Computed values

formula, system, method, remark, result
fragmentation of surface-bound Al(CH3)3 into surface-bound Al(CH3)2 and CH3 on the (321) face of molybdenum initially covered by 7.2 CH3/nm², 1.11 nm² surface supercell, harmonic transition-state theory on rev-vdW-DF2, "this method missed its lab check on clean surfaces' barriers; it may split as it lands; the saddle has no imaginary mode on a rigid slab; the layer rearranges into a higher form than its reference, and a lower one may exist; the search may have missed a lower arrangement of the layer; may be too fast, as any rise to the separated fragments isn't counted", log10 of the forward rate constant in s⁻¹ (200 °C) 1.1; log10 of the forward rate constant in s⁻¹ (300 °C) 2.6; log10 of the forward rate constant in s⁻¹ (400 °C) 3.6
hydroxylated monoclinic ZrO2 (-111) facet with 4.5 μ-OH groups per nm², "surface Zr atom (bonded to 6 O; 1.3 Å below the adsorbate-free surface's top heavy atom) beside the adsorbed product of the step O-H* + (O)2Zr(NMe2)2* → (O)3Zr(NMe2)* + HNMe2 (earlier: Zr(NMe2)4 binds at O-H and loses NMe2 as HNMe2, then the grafted group loses NMe2 as HNMe2 to another O-H), coverage = 0.75/nm2", r2SCAN ΔSCF on r2SCAN+rVV10 geometries, "its lab check passed, but had no case like this; the product may have lower forms; less sure, as electrons probably drifted into a level that the hole pulls down; less sure for a transition metal in a compound", core-level Zr 3d5/2 binding-energy shift (relative to the substrate's own line) 0.29 eV; final-state (screening) part of the Zr 3d5/2 shift (relative to the substrate's own line) 0.05 eV
reaction Ir(EtCp)(chd)* → Ir(EtCp)* + chd* on Ir(111) precovered with 7.4 O per nm², "1.61 nm² cell, chd: 1,3-cyclohexadiene", optB88-vdW//rev-vdW-DF2, "the same calculation in rev-vdW-DF2 missed its lab check on clean surfaces' barriers; includes a transfer of charge that depends on the cell, and is probably overstated; an adsorbed state may be short-lived; DFT didn't follow the whole path", activation barrier from the adsorbed reactant 1.15 eV
GaN, "Sc-H pair (Sc_Ga–H_i), most favourable atomic arrangement for each defect charge", DD-r2SCAN, not checked against measurements, "relaxation volume (charge +1, Fermi level at the valence band top) 8.6 Å³; relaxation volume (charge +1, Fermi level at the conduction band bottom) 14.6 Å³; slope of the formation energy with tensile biaxial strain in the (001) plane (charge +1, Fermi level at the valence band top) -218 meV/%; slope of the formation energy with tensile strain under uniaxial stress along [100] (charge +1, Fermi level at the valence band top, minimum over orientations) -90 meV/%; slope of the formation energy with tensile strain under uniaxial stress along [100] (charge +1, Fermi level at the valence band top, maximum over orientations) -65 meV/%"
a-In–Ga–Zn–O with cation ratio In:Ga:Zn = 1:3:6, "O atom (bonded to 2 Ga and 2 Zn; 2.53 Å from the defect) at an O vacancy (charge +2; the missing O was bonded to 1 Ga and 2 Zn; nearest metals Zn at 1.8 Å, Ga at 2.4 Å, Zn at 2.5 Å, Zn at 2.7 Å and Ga at 2.8 Å)", r2SCAN, such values missed their lab check; a learned potential made the glass; includes a lasting rearrangement of the glass, quadrupole coupling C_Q of ¹⁷O 2.45 MHz; field-gradient asymmetry η 0.51
protolytic elimination of CH4 from In(CH3)3 + CH3CH2OH to form In(CH3CH2O)(CH3)2 in the gas phase, -, transition-state theory with Eckart tunneling on PBE0-D3(BJ)//ωB97X-D3(BJ), the same calculation in ωB97M-V missed its lab check on rates, "log10 of the rate constant in cm³ molecule⁻¹ s⁻¹ (100 °C, high-pressure limit) -18.4; log10 of the rate constant in cm³ molecule⁻¹ s⁻¹ (200 °C, high-pressure limit) -17.8; log10 of the rate constant in cm³ molecule⁻¹ s⁻¹ (300 °C, high-pressure limit) -17.3; log10 of the rate constant in cm³ molecule⁻¹ s⁻¹ (400 °C, high-pressure limit) -16.9"
two-Si-coordinated N dangling bond near the interface of nitrogen-incorporated SiO2 on Si0.75Ge0.25(110) strained to match Si, "0.3 Å into the amorphous SiO2 from interface 2, total charge 0, reaction: N-H + H′2 → N-H′ + HH′", HISS, one path at one site in one model; the same calculation in HSE06 missed its lab check, energy of the initial state relative to the neutral passivated site alone and H2 in the gas 0.31 eV; energy of the transition state relative to the neutral passivated site alone and H2 in the gas 3.67 eV; energy of the final state relative to the neutral passivated site alone and H2 in the gas 0.31 eV
gas-phase reaction Ru(EtCp)(dmpd) + SiH(NH2)3 → RuH(EtCp) + Si(NH2)3(CH(C(CH2)(CH3))2), "second reactant: a molecular model of a hydride on nitride; surface modeled: silicon nitride; dmpd: 2,4-dimethylpentadienyl", PBE0-D3(BJ)//ωB97X-D3(BJ), not checked against measurements, reaction enthalpy at 298 K 294.6 kJ/mol
atomic H adsorbed on Rh(111) precovered with 5.0 I per nm², 1.01 nm² cell, RPBE//rev-vdW-DF2, the same calculation in rev-vdW-DF2 missed its lab check on clean surfaces, formation energy (against H2(g)) -0.18 eV; change in adsorption energy from the clean surface (positive if weaker) 0.20 eV
baddeleyite-type HfO2, "C-Sn pair (C_O–Sn_Hf), O site surrounded by 3 Hf atoms averaging 2.08 Å away, m_tot(q = +2) = 0 μB, m_tot(q = +1) = 1 μB, q = +2 not in its ground-state configuration", HSE06 + one-dimensional multiphonon theory, "a lower electronic state was found; one charge is never the lowest (negative U); other routes probably dominate; such values missed their lab check badly, and real capture can be far faster", direct multiphonon capture cross-section at 300 K (electron capture at charge +2) 8.1e-22 cm²; direct multiphonon capture cross-section at 150 K (electron capture at charge +2) 4e-23 cm²; direct multiphonon capture cross-section at 450 K (electron capture at charge +2) 1.6e-20 cm²; direct multiphonon capture coefficient at 300 K (electron capture at charge +2) 7.6e-15 cm³/s; activation energy of the capture cross-section near 300 K (electron capture at charge +2) 0.17 eV
cleavage of the Si–O bond in Si(C2H5)(CH3)2-OSiH3 (a model cluster for a silylated oxide or low-k dielectric) by aqueous OH⁻, "extra explicit waters: 3, etchant: 1 M, mechanism: associative", PBE0-D3(BJ)/SMD//B3LYP-D4, this method missed its lab check; the change with temperature is unreliable, "log10 of the Eyring rate per bond in s⁻¹ (80 °C, 1 mol/L of etchant) -0.5"
GaSb, "Mn replacing Ga (Mn_Ga), most favourable atomic arrangement for each defect charge", DD-r2SCAN, not checked against measurements, "relaxation volume (charge -1, Fermi level at the valence band top) 4.2 Å³; relaxation volume (charge -1, Fermi level at the conduction band bottom) -19.0 Å³; slope of the formation energy with tensile biaxial strain in the (001) plane (charge -1, Fermi level at the valence band top) -17 meV/%; slope of the formation energy with tensile strain under uniaxial stress along [110] (charge -1, Fermi level at the valence band top) -8 meV/%"
zircon (ZrSiO4), Cu replacing Zr (Cu_Zr), HSE06, -, "distance from the Cu atom to its nearest neighbour, O (charge +1) 1.91 Å; displacement of the Cu atom from the lattice site (charge +1) 0.46 Å; distance from the Cu atom to its nearest neighbour, O (charge -1) 1.98 Å; displacement of the Cu atom from the lattice site (charge -1) 0.42 Å; distance from the Cu atom to its nearest neighbour, O (charge -2) 2.07 Å; displacement of the Cu atom from the lattice site (charge -2) 0.12 Å"
extra oxygen atom in an interstitial position near the SiO2/SiC(1-100) boundary (4H polytype), "0.0 Å into the 4H-SiC from interface 2, bonded to 2 Si at charge +1, bonded to 2 Si at charge -2", HSE06, one site in one model; the defect moves or rebonds away from this site; this method missed its lab check, isotropic C-13 hyperfine coupling of the atom with the most spin (charge state +1) 27.0 MHz
SiCl3CH3 adsorbed on Co(0001), -, rev-vdW-DF2, -, C-H bond length within the adsorbate 1.10 Å; C-Si bond length within the adsorbate 1.84 Å; longest Si-Cl bond length within the adsorbate 2.08 Å
a-In–Ga–Zn–O with cation ratio In:Ga:Zn = 1:2:1, "Ga atom (neighbours O at 1.94, 1.94, 2.00 and 2.09 Å; nearest metal Zn at 2.90 Å; 1.97 Å from the defect) with the most spin in its sphere at an O vacancy with two H 2.4 and 2.7 Å away (charge +1; as H2; the missing O was bonded to 1 In, 1 Ga and 1 Zn; the metals nearest to the vacant site are Ga at 2.0 Å, Zn at 2.0 Å, In at 2.9 Å, Ga at 3.1 Å and Ga at 3.2 Å)", LAK on r2SCAN geometries, a learned potential made the glass; this form is never the stable one in HSE06, net s spin on the atom (in its PAW sphere) 0.107 electrons; net p spin on the atom (in its PAW sphere) 0.104 electrons; net d spin on the atom (in its PAW sphere) 0.006 electrons
Si30B8O72 model of borosilicate glass with four B for every 15 Si, "reaction Si-O + HCl → Si-Cl + H-O of one molecule with one Si-O bond, single typical site: bond length 1.62 Å, Si under attack with 4 O neighbors, departing O with 2 Si neighbors and a bond angle of 151°", r2SCAN on r2SCAN+rVV10 geometries, the same calculation in r2SCAN+rVV10 missed its lab check on reaction energies; the glass is a bond-switching model, "reaction energy (from the free gas and the empty glass, negative if favourable) 1.42 eV"
θ-Al2O3, "Hf-Hf pair (Hf_Al–Hf_Al), charge +1, spin 1/2, on the Al site with 6 O at a mean 1.93 Å and the Al site with 6 O at a mean 1.93 Å, about Cs symmetry, nucleus: Al with 6 O at 1.84 to 2.01 Å, 3.01 Å from the atom with the most spin, mean of 2 alike", HSE06, the isotropic part lacks core polarization, isotropic ²⁷Al hyperfine coupling a 12.7 MHz; axial ²⁷Al hyperfine coupling b (A∥ = a + 2b) 0.53 MHz
the reaction SiH3N(C(CH3)(NCH3))(CH3)* → SiH2N(C(CH3)(NCH3))(CH3)* + H* on Ni/Si-terminated NiSi(010) (axes b < a < c), -, r2SCAN+rVV10//rev-vdW-DF2, not checked against measurements, reaction energy (each species adsorbed separately) -1.09 eV
β-Si3N4(0001) with NH2 at 6.0 × 10¹⁴ cm⁻² and NH at 6.0 × 10¹⁴ cm⁻², "reaction N-H* + SiHMe3 → N-SiMe3* + H2 (first ligand exchange), 1.50 nm² surface cell", transition-state theory on r2SCAN+rVV10, this method missed its lab check on barriers, "log10 of the rate constant of crossing the barrier in s⁻¹ (from the adsorbed state, 300 °C) -3.3; log10 of the rate constant of crossing the barrier in s⁻¹ (from the adsorbed state, 400 °C) -1.1"
AlN, "Ge-N pair (Ge_Al–N_i), charge +1, spin 1/2, about Cs symmetry, nucleus: N with 1 N at 1.34 Å and 3 Al at 1.85 to 2.22 Å, part of the defect, 1.34 Å from the atom with the most spin", r2SCAN on HSE06 geometries, -, quadrupole coupling eQVzz/h of ¹⁴N -4.78 MHz; net spin on the atom (in its Voronoi cell) 0.257 electrons
gaseous Cu(OMe)2, name: dimethoxocopper, G0W0@ωB97X-D3(BJ)//ωB97X-D3(BJ), not checked against measurements, "binding energy of occupied level 1 (counted from the highest, with levels of like energy grouped) 9.4 eV; binding energy of occupied level 2 (counted from the highest, with levels of like energy grouped) 9.8 eV; binding energy of occupied level 3 (counted from the highest, with levels of like energy grouped) 10.0 eV; binding energy of occupied level 4 (counted from the highest, with levels of like energy grouped) 10.7 eV; binding energy of occupied level 5 (counted from the highest, with levels of like energy grouped) 10.8 eV; binding energy of occupied level 6 (counted from the highest, with levels of like energy grouped) 11.0 eV"
monoclinic (P21/c) ZrO2 with La on 3.12% of the cation sites and Cl on 1.56% of the anion sites, "stress-free, one quasi-random Zr31LaO63Cl cell", HSE06 on r2SCAN+rVV10 geometries, not checked against measurements, highest filled level relative to the polar Pca21 phase's (aligned at the anions) -0.08 eV; lowest empty level relative to the polar Pca21 phase's (aligned at the anions) -0.15 eV
amorphous In-Ga-Zn oxide (In:Ga:Zn = 1:1:4), "Zn atom (bonded to 4 O; 3.19 Å from the defect) at an O vacancy with one H 2.9 Å away (charge -1; as H on metal; the missing O was bonded to 4 Zn; the metals nearest to the vacant site are Zn at 1.1 Å, Zn at 1.6 Å, Zn at 2.2 Å, Zn at 3.2 Å and Zn at 3.3 Å)", HSE06 on r2SCAN geometries, "such values missed their lab check; a learned potential made the glass; metals trap two of the electrons, and in HSE06 such forms are almost never as stable as charge +1; includes a lasting rearrangement of the glass", quadrupole coupling C_Q of ⁶⁷Zn 21.8 MHz